{"compound": "alpha-quartz silicon(IV) oxide", "system": "Ge_Si–V_O, total magnetic moment 0 μB for q = 0 and 1 μB for q = -1", "method": "HISS + one-dimensional multiphonon theory with HSE06 coupling", "remark": "the same atoms are lower as another defect; such values missed their lab check badly, and real capture can be far faster", "direct multiphonon capture cross-section at 300 K (electron capture at charge 0) [cm²]": 3e-17}
{"compound": "bare Cu(111) surface", "system": "band of the Mo-O stretch of O bonded to Mo (one mode per cell) at the reacting site after the step MoOCl4 → MoOCl3* + Cl*, 0.9 nm² surface cell", "method": "rev-vdW-DF2", "remark": "not checked against measurements; the product may have lower forms", "infrared intensity (per cell, field normal to the surface) [km/mol]": 22}
{"compound": "Zr(OH)4(H2O)2 + C7H5NO4 = Zr(C7H3NO4)(OH)2(H2O)2 + 2 H2O (aqueous)", "system": "ligand, in any protonation state: dipicolinate", "method": "ωB97M-V/C-PCM//B3LYP-D4 with no outer waters", "remark": "not checked against measurements, and ωB97M-V/SMD's mean absolute error on binding constants is 9.3 log units", "log10 of the equilibrium constant at 25 °C": 18.4}
{"compound": "reactant adduct in the vapor-phase protolysis step Mo(NH2)3Cl + NH3 → Mo(NH2)4 + HCl", "system": "triplet state", "method": "ωB97X-D3(BJ)", "H-Cl distance (bond that the reaction forms) [Å]": 3.04, "H-Cl Mayer bond order (bond that the reaction forms)": 0.00}